TiTaCo6 (P4/mmm), +1.12% shear strain between [110] and [001]; PBE; N(E) within ~0.2 eV of EF 1.147 states/eV per atom; elastic strain energy 0.775 meV atom⁻¹; shearing stress 1.862 GPa
hexagonal CrN3Sr3 (P63/m), ε_[1-100] = +3%, uniaxial; PET-OMat-S (machine-learned potential); elastic strain energy 1.991 meV atom⁻¹; σ_uniaxial (tensile > 0) 0.965 GPa
orthorhombic C4FeSc3 (Immm); r²SCAN+rVV10; computed energy band gap 0.00 eV; vs measured: band gap = 0 eV (a metal, no gap)
Ti4Pt3NiGe4 (R3m), -1.5% biaxial strain in the (0001) plane; PET-OMat-S (machine-learned potential); elastic strain energy 6.631 meV atom⁻¹; mean in-plane stress σ∥ (positive = tensile) -4.178 GPa
YPtZn (I4mm); PBE; computed energy band gap 0.00 eV
Ti4PdPt3Sn4 (P-43m); LDA; hole conductivity effective mass (directional harmonic mean) 0.782 m0
orthorhombic CoNi2Si6 (Immm), biaxially strained by +1.5% in the (001) plane; GFN1-xTB (tight binding); elastic strain energy 3.048 meV atom⁻¹; mean in-plane stress σ∥ (positive = tensile) 1.863 GPa
α-cristobalite SiO2 (P41212); PBEsol; energy difference ΔE with respect to the Ama2 phase 1.34 meV atom⁻¹
hexagonal MgS (P63mc); PBE; density ρ 2.024 g/cm^3; average nearest-neighbor distance 2.466 Å; cell parameter a 4.034 Å; unit-cell edge length c 26.24 Å; average distance from the Mg site to its 4 nearest neighbors 2.467 Å; vs measured: MgS (Fm-3m): density = 2.68 g/cm³ (pycnometry)
monoclinic AuBr3Na (C2/m); PBE; volume 32.3 Å3/atom
hexagonal MgO (P63mc); MACE-MPA-0+D3(BJ) (machine-learned potential); lowest optical phonon frequency at Γ (imaginary shown as negative) 112.8 cm^-1
monoclinic Hf2O8SiZr (Pm); LDA; computed lowest direct band-gap energy E_dir 2.588 eV